Computed values

Q: What does r2SCAN on HSE06 geometries give for an Os-on-Ga substitution in hexagonal GaN (charge +2, spin 1/2, about Cs symmetry, nucleus: Os with 4 N at 1.88 to 1.96 Å, part of the defect and with the most spin) (remark: transition-metal guests' couplings missed their lab check; the orbital term is left out, and may be large; the isotropic part lacks core polarization; in a test radical the isotropic part was over 25% off the all-electron value)?
A: The b(¹⁸⁹Os) (with A∥ = a + 2b) is -59.1 MHz.